{"compound": "Pd2Si", "space_group": "P4/nmm, No. 129", "method": "MN15-L", "density of states within about 0.2 eV of the Fermi level [states/eV per atom]": 0.124}
{"compound": "Ni2TiSi2", "space_group": "I4/mmm, No. 139", "method": "DFT-LDA", "density of states within about 0.2 eV of the Fermi level [states/eV per atom]": 0.756}
{"compound": "PtRuO4", "space_group": "Cmmm, No. 65", "system": "+2.4% biaxial strain in (001), no Poisson relaxation", "method": "DFT (r2SCAN)", "density of states within about 0.2 eV of the Fermi level [states/eV per atom]": 0.616, "energy relative to the unstrained cell [meV/atom]": 20.19, "mean in-plane stress, positive in tension [GPa]": 11.85}
{"compound": "AgAuNi2", "space_group": "Fm-3m, No. 225", "system": "at the lattice parameters of Ni2AuSn", "method": "DFT (PBEsol)", "density of states within about 0.2 eV of the Fermi level [states/eV per atom]": 1.478, "mean Fermi velocity [10⁵ m/s]": 1.812, "spin polarisation near the Fermi level [%]": -54.43, "largest spin moment on one atom [μB]": 0.250}
{"compound": "ZrRh2Cu", "space_group": "Fm-3m", "system": "on the lattice of NbRh2Cu", "method": "r²SCAN+D3(BJ)", "density of states within about 0.2 eV of the Fermi level [states/eV per atom]": 0.822, "mean Fermi velocity [10⁵ m/s]": 2.886}
{"compound": "NiAu2Zn3", "space_group": "P4/mmm", "method": "WC", "density of states within about 0.2 eV of the Fermi level [states/eV per atom]": 0.344}
{"compound": "AlV3Nb2", "space_group": "R-3m, No. 166", "method": "vdW-DF3-opt2", "density of states within about 0.2 eV of the Fermi level [states/eV per atom]": 1.030}
{"compound": "Cu2Sn", "space_group": "P4/nmm", "method": "DFT (r2SCAN)", "density of states within about 0.2 eV of the Fermi level [states/eV per atom]": 0.308, "Drude plasma energy (mean over directions) [eV]": 8.245, "Drude plasma energy (in the basal plane) [eV]": 8.546, "Drude plasma energy (along c) [eV]": 7.609, "resistivity times mean free path, ρλ (mean over directions) [10⁻¹⁶ Ω m²]": 8.304, "resistivity times mean free path, ρλ (in the basal plane) [10⁻¹⁶ Ω m²]": 7.784}
{"compound": "Rh2BaGeAs", "space_group": "I4mm, No. 107", "system": "+3% biaxial strain in (001), no Poisson relaxation", "method": "r²SCAN+SOC", "density of states within about 0.2 eV of the Fermi level [states/eV per atom]": 0.548, "energy relative to the unstrained cell [meV/atom]": 24.26, "mean in-plane stress, positive in tension [GPa]": 5.322}
{"compound": "Cu7Si", "space_group": "Fm-3m, No. 225", "system": "uniaxially strained by +1% along [110]", "method": "DFT-LDA", "density of states within about 0.2 eV of the Fermi level [states/eV per atom]": 0.265, "energy relative to the unstrained cell [meV/atom]": 0.645, "uniaxial stress, positive in tension [GPa]": 1.803}
{"compound": "Y3CuSi2Al3", "space_group": "P-62m, No. 189", "method": "BLYP", "density of states within about 0.2 eV of the Fermi level [states/eV per atom]": 0.499}
{"compound": "Pt3Ir", "space_group": "P4/mmm, No. 123", "method": "WC", "remark": "doubtful", "density of states within about 0.2 eV of the Fermi level [states/eV per atom]": 1.540}
{"compound": "Cu2AuIr", "space_group": "R3m, No. 160", "system": "at the lattice parameters of NiAuCu2", "method": "r²SCAN+rVV10", "density of states within about 0.2 eV of the Fermi level [states/eV per atom]": 0.569, "mean Fermi velocity [10⁵ m/s]": 4.627}
{"compound": "PdTe2", "space_group": "P-3m1", "system": "+2% uniaxial strain along [11-20]", "method": "rev-vdW-DF2", "density of states within about 0.2 eV of the Fermi level [states/eV per atom]": 0.514, "mean Fermi velocity [10⁵ m/s]": 6.206, "energy relative to the unstrained cell [meV/atom]": 2.415, "uniaxial stress, positive in tension [GPa]": 1.497}
{"compound": "AuMg3Ca2", "space_group": "R-3m, No. 166", "method": "WC", "remark": "doubtful", "density of states within about 0.2 eV of the Fermi level [states/eV per atom]": 0.681}
{"compound": "In4AuSb5", "space_group": "Imm2", "system": "on the lattice of In4GaSb5", "method": "DFT (PBEsol)", "density of states within about 0.2 eV of the Fermi level [states/eV per atom]": 0.477}